{"formula": "aqueous cleavage of the Ge-Cl bond of Ge(OH)3-Cl by H2O2 (keeping its O-O bond)", "case": "3 extra explicit H2O, [etchant] = 1 M, associative pathway", "xc": "ωB97M-V/SMD//B3LYP-D4", "remark": "this method missed its lab check", "gas-phase electronic part of the Gibbs energy barrier at 25 °C [kJ/mol]": -71.7, "continuum solvation part of the Gibbs energy barrier at 25 °C [kJ/mol]": 54.5, "zero-point part of the Gibbs energy barrier at 25 °C [kJ/mol]": 9.7, "thermal enthalpy part of the Gibbs energy barrier at 25 °C [kJ/mol]": -6.1, "entropic (-TΔS) part of the Gibbs energy barrier at 25 °C [kJ/mol]": 64.9}
{"formula": "low quartz (SiO₂)", "case": "pair made of a Hf dopant on a Si site and a Si vacancy, charge 0, atom: O with 2 O at 1.44 to 1.48 Å and 1 Hf at 2.44 Å, part of the defect", "xc": "PBEsol ΔSCF on r2SCAN geometries", "remark": "such values missed their lab check; less sure, as charge may have moved towards the hole", "core-level O 1s binding-energy shift (relative to the perfect crystal) [eV]": 3.70}
{"formula": "hexagonal TaN", "sg": "P-6m2, #187", "case": "suspended 0.43 nm diameter [2-1-10]-oriented nanowire, 4 atoms/cell, cell formula Ta₂N₂", "xc": "RPBE on rescaled r2SCAN geometries", "remark": "not checked against measurements", "excess energy over the bulk crystal (0 K) [eV/atom]": 1.775, "excess energy per nominal surface area (0 K) [J/m²]": 2.80}
{"formula": "the reaction Ru(acac)3* → Ru(acac)2* + acac* on Ru(10-15)", "case": "acac: acetylacetonate", "xc": "RPBE//rev-vdW-DF2", "remark": "this method puts whole depositions too far uphill", "reaction energy (each species adsorbed separately) [eV]": -1.69}
{"formula": "bare TiN (100) substrate", "case": "surface Ti atom (bonded to 5 N, and to O of the adsorbate; 0.1 Å below the adsorbate-free surface's top heavy atom; one of 2 alike) beside intact adsorbed acetylacetone (enol), adsorbate coverage of 0.86 per nm²", "xc": "PBEsol ΔSCF on r2SCAN+rVV10 geometries", "remark": "its lab check passed, but had no case like this; its calibration, in a metal, may not carry over", "core-level Ti 2p3/2 binding energy (from the Fermi level, calibrated to one measured line) [eV]": 455.00}
{"formula": "a-SiBCN containing 8 at.% H (Si₂₈B₂₄N₅₄C₈H₁₀ cell)", "case": "reaction Si-C + H2O → Si-OH + H-C of one molecule with one Si-C bond, at a representative 2.01 Å Si–C bond, with the attacked Si coordinated by 2 N and 2 C, and the leaving C by 4 Si at 91°, 115° and 117° to that bond", "xc": "transition-state theory on r2SCAN+rVV10", "remark": "not checked against measurements; the glass is a bond-switching model; this glass's gap and easiest reactions may be those of defects; may be several orders of magnitude too high; rough, as the saddle's unstable mode wasn't resolved; no tunnelling or back reaction", "log10 of the rate constant in s⁻¹ (once the molecule is beside the bond, 25 °C)": 11.8, "log10 of the rate per bond in s⁻¹ (in equilibrium with the gas at 1 bar, 25 °C)": -62.5}
{"formula": "Si-N bond breaking by aqueous NH₄⁺/HF₂⁻ etchant in the Si nitride model cluster Si(OH)₃-NHSiH₃", "case": "3 more waters included explicitly, 1 mol dm⁻³ etchant with its components already associated, proceeds associatively, not by the lowest path found", "xc": "ωB97M-V/C-PCM//B3LYP-D4", "remark": "this method missed its lab check; ωB97M-V's Si-N barriers are far below those from measured etch rates", "Gibbs energy barrier at 25 °C (largest rise from the reactants or any minimum reached first) [kJ/mol]": 64.1}
{"formula": "4H-SiC", "case": "pair made of a P dopant on a Si site and interstitial C, 4H polytype, charge +1, spin 1, on the hexagonal site of Si, about Cs symmetry, nucleus: C with 1 C at 1.36 Å and 2 Si at 1.79 Å, part of the defect and with the most spin", "xc": "HSE", "isotropic ¹³C hyperfine coupling a [MHz]": 20.0, "axial ¹³C hyperfine coupling b (A∥ = a + 2b) [MHz]": 27.6, "net spin on the atom (in its Voronoi cell) [electrons]": 0.701, "net s spin on the atom (in its PAW sphere) [electrons]": 0.018, "net p spin on the atom (in its PAW sphere) [electrons]": 0.376}
{"formula": "wurtzite GaN with Mg on 12.5% of the cation sites and compensating vacancies on 4.17% of the N sites", "case": "fully relaxed, one Ga₄₂Mg₆N₄₆ SQS, uniform switching through the layered hexagonal (P6_3/mmc) structure", "xc": "r2SCAN+rVV10", "spontaneous polarization (half the charge switched along c) [μC/cm²]": 122.9, "mean travel of the anions relative to the cations [Å]": 1.253, "effective charge of an anion over its travel [e]": -2.97}
{"formula": "amorphous SiOCN with 11% H (modelled as Si40O40N18C10H14)", "case": "reaction Si-N + HCl → Si-Cl + H-N of one molecule with one Si-N bond, at one 1.81 Å bond picked as typical, with the attacked Si bonded to 2 O and 2 N, and the leaving N to 3 Si at angles of 106° and 127° to the bond", "xc": "PBE0-D3(BJ) on r2SCAN+rVV10 geometries", "remark": "the same calculation in r2SCAN+rVV10 missed its lab check on reaction energies; the glass is a bond-switching model", "reaction energy (from the free gas and the empty glass, negative if favourable) [eV]": 0.74}
{"formula": "Si(001)-2×1 with adsorbed H on all spectator sites", "case": "band of the umbrella of SiH3 bonded to Si (2 modes per cell) at the reacting site after the step Si2H6(g) → SiH3* + SiH3* (at the two atoms of one dimer (bare Si and bare Si)), supercell cross-section 2.4 nm²", "xc": "rev-vdW-DF2", "remark": "not checked against measurements; the product may have lower forms", "infrared intensity (per cell, field normal to the surface) [km/mol]": 190}
{"formula": "aq. reaction producing HBr + Si(NH₂)(SiH₃)₃ from NH₃ + SiBr(SiH₃)₃", "case": "1 molar in pure water, molecules treated as undissociated, explicit solvent omitted", "xc": "PBE0-D3(BJ)/SMD//B3LYP-D4", "remark": "checked against only a few measurements", "Gibbs energy of reaction at 25 °C [kJ/mol]": 65.3}
{"formula": "cubic Rh", "sg": "Fm-3m, #225", "case": "coherent twin interface on the (111) plane, εxx = εyy = −2%, with x and y in the plane", "xc": "r²SCAN", "remark": "not checked against measurements", "fault energy [mJ/m²]": 124}
{"formula": "in-layer Fe interstitial defect in free-standing ML 1T-SnS₂", "xc": "HSE", "remark": "the same atoms are lower as another defect; such sites, shapes and spins missed their lab check", "net spin moment (charge +1) [μB]": 3, "distance from the Fe atom to its nearest neighbour, S (charge +1) [Å]": 2.19, "Bader charge of the Fe atom (charge +1) [e]": 0.77, "distance from the Fe atom to its nearest neighbour, S (charge 0) [Å]": 2.21, "Bader charge of the Fe atom (charge 0) [e]": 0.70}
{"formula": "clean monoclinic HfO₂(-111) surface", "case": "Hf atom (bonded to 4 N, and to 2 O of the surface) of intact adsorbed Hf(NEtMe)4, adsorbate coverage of 0.76 per nm²", "xc": "PBEsol ΔSCF on r2SCAN+rVV10 geometries", "remark": "its lab check passed, but had no case like this; its calibration, in a metal, may not carry over; less sure for a transition metal in a compound", "core-level Hf 4f7/2 binding energy (from the vacuum level of the adsorbate-free surface, calibrated to one measured line) [eV]": 20.35}
{"formula": "interstitial Co in amorphous HfO₂", "case": "mean over the most stable site of each cell", "xc": "r2SCAN+rVV10 on r2SCAN geometries", "remark": "not checked against measurements; a learned potential made the glass", "transition level above valence band (+3/+2) [eV]": 0.97, "transition level above valence band (+2/+1) [eV]": 2.48, "transition level above valence band (+1/0) [eV]": 3.31, "transition level above valence band (0/-1) [eV]": 3.47}
{"formula": "loss of the CH₃C(O)CC(CH₃)O ligand from adsorbed Ir(CH₃C(O)CC(CH₃)O)(CO)₂, giving Ir(CO)₂* + CH₃C(O)CC(CH₃)O*, on Ir(111)", "xc": "rev-vdW-DF2", "Ir-C distance in the transition state (breaking bond) [Å]": 2.60, "magnitude of the transition state's imaginary frequency (rigid slab) [cm-1]": 93, "net Bader charge on the adsorbate in the transition state [e]": -0.45, "zero-point correction to the forward barrier [eV]": 0.02}
{"formula": "random hcp Ru0.917Ta0.083 alloy", "xc": "r²SCAN", "mean Bader charge of Ru [e]": -0.12, "mean Bader charge of Ta [e]": 1.37}
{"formula": "orthorhombic NiSi", "sg": "Pnma, #62", "case": "Co dopant on a Si site, chemical potentials bounded by the elemental phases or spontaneous vacancy formation, competing compounds not considered", "xc": "optB86b-vdW on r2SCAN geometries", "remark": "not checked against measurements", "solution energy (Ni-rich, Co from bulk Co) [eV]": 0.83, "solution energy (Si-rich, Co from bulk Co) [eV]": 1.81}
{"formula": "wurtzite ZnO", "case": "Bi dopant on a Zn site, lowest-energy configuration for each charge state", "xc": "DD-r2SCAN", "remark": "not checked against measurements", "relaxation volume (charge +2, Fermi level at the valence band top) [Å³]": 16.7, "relaxation volume (charge +2, Fermi level at the conduction band bottom) [Å³]": 21.7, "slope of the formation energy with tensile biaxial strain in the (001) plane (charge +2, Fermi level at the valence band top) [meV/%]": -216, "slope of the formation energy with tensile strain under uniaxial stress along [100] (charge +2, Fermi level at the valence band top) [meV/%]": -59}
{"formula": "otherwise H-covered Si(001)-2×1", "case": "reaction GeCl4(g) → GeCl3* + Cl* (dissociative adsorption; GeCl3 goes to the Si atom and Cl to the Ge atom) at neighbouring atoms of two dimers in one row (bare Si and bare Ge), 2.36 nm² cell", "xc": "HSE06-D3(BJ)//r2SCAN+rVV10", "remark": "not checked against measurements", "adsorption energy before reaction (negative if bound) [eV]": -0.55, "reaction energy (from the separated reactants to the product) [eV]": -3.09, "reaction energy (from the separated reactants to the product, at the best site found) [eV]": -3.42}
{"formula": "initially clean amorphous InGaZnO₄ with 6.9 adsorbed H atoms per nm²", "case": "1.16 nm^2 surface supercell", "xc": "r2SCAN+rVV10", "remark": "a rebuilt layer, which a real surface needn't reach; one patch of a glass that a learned potential made", "mean Bader charge before the modification (surface Ga bonded to 1 H of the added atoms) [e]": 1.93, "mean Bader charge after the modification (surface Ga bonded to 1 H of the added atoms) [e]": 1.67, "mean length of the intact back bonds to O before the modification (surface Ga bonded to 1 H of the added atoms) [Å]": 1.880, "mean length of the intact back bonds to O after the modification (surface Ga bonded to 1 H of the added atoms) [Å]": 1.883}
{"formula": "beta-Si₃N₄", "case": "Sc dopant on a Si site, 1E20 defects/cc, defect charge -1, free-carrier scattering off", "xc": "HSE06 (partly with r2SCAN force constants) + T-matrix and Boltzmann transport", "remark": "the same calculation in r2SCAN missed its lab check on dopants that give free carriers; the defect's scattering is probably a little low; this method makes the pure crystal's conductivity far too high", "mean phonon-defect scattering rate from the force-constant change alone (2 THz) [ns⁻¹]": 1.3, "mean phonon-defect scattering rate from the force-constant change alone (3 THz) [ns⁻¹]": 18, "mean phonon-defect scattering rate from the force-constant change alone (4 THz) [ns⁻¹]": 37, "mean phonon-defect scattering rate from the force-constant change alone (6 THz) [ns⁻¹]": 200, "mean phonon-defect scattering rate from the force-constant change alone (8 THz) [ns⁻¹]": 170, "mean phonon-defect scattering rate from the force-constant change alone (12 THz) [ns⁻¹]": 110}
{"formula": "S at the Σ3 (112)[1-10] coherent twin boundary in bcc Mo", "case": "substitutional solute on the Mo site, 2.74 atoms nm⁻²", "xc": "r²SCAN", "shortest S-Mo distance [Å]": 2.47, "Bader charge of the S solute [e]": -1.10, "expansion normal to the boundary, relative to the clean one [Å]": -0.09}